First-principles data

MACE-MPA-0 (machine-learned potential) run on Ni3AuCu2Sn2 (space group Amm2) finished: ΔHf = -0.06 eV/atom
HSE06+D3 run on Kr (krypton) (space group Fm-3m) finished: atomic volume = 54.9 A^3/atom
LDA run on WPt7 (space group I4/mmm) finished: near-Fermi-level density of states (DOS, window half-width ≈ 0.2 eV) = 1.053 states/eV per atom
TM run on Nb3Ta7 (space group C2/m) finished: near-Fermi-level density of states (DOS, window half-width ≈ 0.2 eV) = 1.421 states/eV per atom